Simulation summary

In experiments on BaTiO3 (Pm-3m) at ambient pressure, the band gap is 3.41 eV (thermal gap from high-temperature equilibrium conductivity (above 600 C), conductivity minimum vs PO2). At the r²SCAN level, cubic BaTiO3 in Pm-3m (at 4 GPa, started as Imma) shows a computed energy gap of 2.23 eV.
At the LAK level, monoclinic Zr2Hf3C2N3 in Cm, #8 (biaxial ε∥ = -1.5%, (100) plane) shows a computed energy gap of 0.00 eV.
At the HSE06@PBE level, cubic Tl2SiF6 (thallium hexafluorosilicate) in Fm-3m, #225 shows a computed energy gap of 6.03 eV.
According to HSEsol, cubic CsLiCrO4 (cesium lithium chromate) in F-43m, #216 (biaxial ε∥ = -3%, (111) plane) has a computed energy gap of 4.04 eV.